1. HfZrCN (P4/mmm): DFT (PBE) computed band gap E<sub>g</sub> 0.00 eV